DFT results

elementary step NH3* → NH2* + H* over Mo(321) in the presence of 1.2 adsorbed PhEt molecules per nm², 1.67 nm² cell, PhEt: ethylbenzene by r2SCAN+rVV10//rev-vdW-DF2 (remark: the same calculation in rev-vdW-DF2 missed its lab check on clean surfaces' barriers; any barrier to entering the layer is left out) → TS energy vs. gas-phase reactant -0.57 eV
CH3CH(CH3)OH(ads) → CH3CH(CH3)O(ads) + H(ads) on Ru(0001) at a CO precoverage of 9.8 nm⁻², periodic surface cell of 1.02 square nanometres by rev-vdW-DF2 (remark: this method missed its lab check on clean surfaces' barriers; the barrier may be too high, as the path starts above the reactants' lowest state; any barrier to entering the layer is left out) → TS energy vs. gas-phase reactant -0.03 eV
the reaction Ni(CH2CHCH2)2* → Ni(CH2CHCH2)* + CH2CHCH2* on Si-terminated NiSi2(111) precovered with 7.8 H per nm², 1.15 nm² cell by r2SCAN+rVV10//rev-vdW-DF2 (remark: the same calculation in rev-vdW-DF2 missed its lab check on clean surfaces' barriers) → TS energy vs. gas-phase reactant -1.23 eV, ΔE_a,app (covered − clean), with gas-phase reference states 1.80 eV
reaction Rh(cod)(Cp)* → Rh(Cp)* + cod* on Rh(211) precovered with 11.2 H per nm², 1.78 nm² cell, cod: 1,5-cyclooctadiene by RPBE//rev-vdW-DF2 (remark: DFT didn't follow the whole path) → TS energy vs. gas-phase reactant 2.61 eV
the reaction Al(dmap)I2* → Al(dmap)I* + I* on Al/Ni-terminated NiAl(110), dmap: 1-dimethylamino-2-propoxide by rev-vdW-DF2 (remark: this method missed its lab check; the barrier may be too low, as DFT didn't follow the whole path) → TS energy vs. gas-phase reactant -1.70 eV
reaction Co(iPr-amd)2* → Co(CH3CH(CH3)NC(CH2)NCH(CH3)CH3)(iPr-amd)* + H* on Si-terminated CoSi2(111) precovered with 4.0 I per nm², 1.49 nm² cell, iPr-amd: N,N'-diisopropylacetamidinate by r2SCAN+rVV10//rev-vdW-DF2 (remark: the same calculation in rev-vdW-DF2 missed its lab check on clean surfaces' barriers; any barrier to entering the layer is left out; may be bound too weakly, as this method favours another spin) → TS energy vs. gas-phase reactant 0.66 eV
reaction AlH3(N(CH3)3)* → AlH2(N(CH3)3)* + H* on an iridium (111) surface precovered with 6.8 Cl nm⁻², periodic surface cell of 1.03 square nanometres by RPBE//rev-vdW-DF2 (remark: the saddle has no imaginary mode on a rigid slab) → TS energy vs. gas-phase reactant -3.18 eV
the reaction Al(CH3CH(CH2)CH3)3* → Al(CH3CH(CH2)CH3)2* + CH3CH(CH2)CH3* on Al-terminated RuAl(100) precovered with 1.9 acac per nm², 1.61 nm² cell, acac: acetylacetonate by optB88-vdW//rev-vdW-DF2 (remark: the same calculation in rev-vdW-DF2 missed its lab check on clean surfaces' barriers; the barrier may be too high, as the path starts above the reactants' lowest state; any barrier to entering the layer is left out; only an estimate, as no saddle converged) → TS energy vs. gas-phase reactant -1.19 eV